Calculated properties

Compound  Case  Functional  Remark  ΔE_TS relative to the clean surface (gas-phase reference for both) [eV]
decomposition of surface-bound CH₃CH₂OH to surface-bound CH₃CHOH and H on Mo(110) with 5.3 coadsorbed Br atoms per nm²  A = 1.12 nm²  RPBE//rev-vdW-DF2  the barrier may be too high, as the path starts above the reactants' lowest state; the layer rearranges into a higher form than its reference, and a lower one may exist  0.68
RuO₄* dissociation to RuO₃* + O* on CO/Ru(0001) with 7.9 CO species/nm²  A = 1.02 nm²  RPBE//rev-vdW-DF2  the clean surface's value is doubtful; the top lies below the separated reactants or products  2.21
HCOOH* dissociation to CHOH* + O* on CO/Rh(111) with 6.0 CO species/nm²  A = 1.01 nm²  RPBE//rev-vdW-DF2  the clean surface's value is doubtful  0.19